Calculated properties

According to PBE, RuTiBa<sub>2</sub>O<sub>6</sub> (P4/mmm, No. 123) has a unit cell dimension a of 4.019 angstrom, a lattice parameter c of 8.118 angstrom, a ρ of 6.581 g cm⁻³, a ⟨d<sub>NN</sub>⟩ of 2.172 angstrom, a minimum distance from Ba to its nearest neighbors of 2.842 angstrom and a maximum first-shell Ba–neighbour separation r<sub>max</sub> of 2.867 angstrom.